Calculated properties

With HSE06 ΔSCF on r2SCAN geometries, we obtain for F on C's site next to Ge on Si's site in 4H-SiC (P63mc) (4H polytype, charge +3, on the C site with 4 Si at 1.88 to 1.90 Å and the Si site with 4 C at 1.89 to 1.90 Å, atom: Ge with 3 C at 1.89 Å and 1 F at 2.36 Å, part of the defect) (remark: such values missed their lab check) a Ge 2p XPS chemical shift vs. Ge on the Si site (q = 0) of 2.15 eV.
With r2SCAN molecular dynamics, we obtain for one impact of a neutral 50 eV Ar atom on (0001) surface of α-quartz SiO2 bearing 9.7 geminal silanols per nm² (incident along the normal, aimed at a point 0.1 Å from the highest Si atom, on a line that passes 1.36 Å from O at the top and 1.42 Å from O 0.2 Å below the top, slab at 0 K, depths below the host's highest atom, negative above it) (remark: the total energy wasn't well conserved; one trajectory, not a mean) an E_kin,slab(t = 36 fs) of 27.97 eV, an E_kin,slab(t = 59.4 fs) of 19.13 eV, an E_kin,slab(t = 82 fs) of 15.70 eV, an E_kin,slab(t = 104.8 fs) of 12.12 eV, an E_kin,slab(t = 127.7 fs) of 12.87 eV and an E_kin,slab(t = 149.6 fs) of 14.40 eV.
With r2SCAN+rVV10, we obtain for one Se atom on free-standing graphene with a divacancy whose 4 rim atoms each carry one H (remark: not checked against measurements) a further energy gain over its best ordinary site (at a site where it displaces an atom of the sheet, at coarser settings) of 0.23 eV.
With DD-r2SCAN, we obtain for the As_O defect in m-ZrO2 (on the O site with 3 Zr neighbours at a mean 2.09 Å, net spin 1 μB at charge +6 and 0 μB at charge +5, in a metastable form at charge +5) (remark: it has rearranged away from the named sites; one charge is never the lowest (negative U); an unsure charge correction; such values missed their lab check) a vertical transition energy for radiative electron capture, initial charge state +6 of 2.92 eV and a vertical optical ionization energy, electron to the conduction band, initial charge state +5 of 5.90 eV.
Calculations on a nearest-neighbor Zr_Hf–Zr_Hf pair in HfO2 (Pca2_1, no. 29) (charge -1, spin 1/2, about C1 symmetry, nucleus: Zr with 7 O at 2.08 to 2.40 Å, part of the defect, 3.23 Å from the atom with the most spin) with HSE06 hybrid DFT (remark: hardly checked against measurements for such a metal; much of the isotropic part may be the PAW potential's error; the isotropic part is numerically unsure by about 3 MHz; the electron may be partly the host's own; the orbital term is left out, and may be large; the isotropic part lacks core polarization) yield an isotropic hyperfine parameter a for zirconium-91 of 45.6 MHz.
Calculations on SiH2I2 adsorbed on Si-terminated IrSi(011) (axes b < a < c) precovered with 2.5 CH2CHCH2 per nm² (1.57 nm² cell) with r2SCAN+rVV10//rev-vdW-DF2 (remark: the same calculation in rev-vdW-DF2 missed its lab check on clean surfaces; it may split as it lands; an adsorbed state may be short-lived; it binds differently on the clean surface) yield a ΔE_ads relative to the clean surface (positive = weaker adsorption) of 0.36 eV.
Calculations on a kink in the B step (close-packed, with a triangular microfacet) on the (111) surface of Ni (Fm-3m, no. 225) (unreconstructed, from the vicinal (13 15 7) surface with kinks 8.6 Å apart and terraces 7.1 Å wide) with LDA on rescaled PBEsol geometries (remark: the same calculation in r2SCAN+rVV10 missed its lab check) yield a kink creation energy of 238 meV, an estimated mean kink–kink distance for noninteracting thermal kinks at T = 25 °C of 1300 nm, an estimated mean kink–kink distance for noninteracting thermal kinks at T = 200 °C of 42 nm and an estimated mean kink–kink distance for noninteracting thermal kinks at T = 400 °C of 7.7 nm.
Calculations on the recoil ejection of SiH3 from the surface of Si(100)-(2×1), with one H on each dimer atom, then modified (added HCl: 5.1 per nm²) (kick along the outward normal to the group SiH3 as a whole, which has 1 Si-Si bond to the surface and whose Si lies 2.39 Å below the highest atom, 1.18 nm² cell at 0 K) with r2SCAN+rVV10 on r2SCAN geometries (remark: the same calculation in r2SCAN missed its lab check on differences between elements' cohesive energies) yield an E_removal (neutral SiH3 to infinite separation, unrelaxed) of 3.08 eV.